MgPtBi(111) slab in F-43m / BEEF-vdW, on RPBE's structures / adsorption energy of H by BEEF-vdW: -0.17 eV / adsorption energy of CH3 by BEEF-vdW: 0.84 eV / adsorption energy of H less that of CH3 by BEEF-vdW: -1.01 eV